At the r2SCAN meta-GGA level, EuLi₂Si (space group No. 59) shows a magnetic moment of 1.75 μB/atom.